First-principles data

PdSr$_2$O$_4$ (Pbam), (010)-oriented surface, 14.6 Å film by HSE06 → electron affinity (EA) 2.52 eV
TiZr$_2$S$_3$Se$_3$ (Cm), 2D sheet, 2 layers by r²SCAN+rVV10+SOC → electron affinity (EA) 5.52 eV
BiAuO$_2$, (001)-cut slab, about 12 Å thick (on the ordered crystal's own axes), with Sb for the outermost Bi by HISS → electron affinity (EA) 3.44 eV
OsRuTe$_4$ (P2/m), (110)-oriented surface, 9.6 Å film by HISS+SOC → electron affinity (EA) 3.93 eV